W(110) (clean surface), reaction Mo(CO)6 → Mo(CO)5* + CO* at a full inhibitor layer of 3-hexyne (bound by hexyne → C6H9* + ½ H2; 3.4 per nm²), 10 Pa gas pressure, 1.48 nm² cell; transition-state theory on rev-vdW-DF2//r2SCAN+rVV10 (remark: not checked against measurements; a structure isn't fully relaxed; from a constrained structure, not a true saddle; other bonds change too; with estimated vibrations); common logarithm of the rate coefficient for the reverse process (per second) at 250 °C: 0.2
pristine (100) surface of TiN, reaction Mo(PhEt)2 → C16H19Mo* + H* (by C-H scission, on the surface's metal atoms; Mo(PhEt)2 = bis(ethylbenzene)molybdenum) at a full inhibitor layer of acetylacetone (enol) (bound by Hacac → C5H7O2* + ½ H2; 3.4 per nm²), less one molecule per cell,, 10 Pa gas pressure, 1.78 nm² cell; transition-state theory on optB88-vdW//r2SCAN+rVV10 (remark: not checked against measurements; a product has no bond to the surface, and might desorb; its electronic state is in doubt; with estimated vibrations); common logarithm of the rate coefficient for the reverse process (per second) at 250 °C: 7.3